Computed values

We ran DFT-PBEsol on CaSiSeO6 in P312 and found that its bulk modulus K is 133 GPa.

When In2Ga3BP6 in #25 is calculated with DFT-PBEsol, the bulk modulus K is 86 GPa.

We ran DFT-PBEsol on Hf2Au3Rh in #99 and found that its bulk modulus K is 186 GPa.

When WPd2 in #71 is calculated with DFT (LDA), the bulk modulus K is 290 GPa.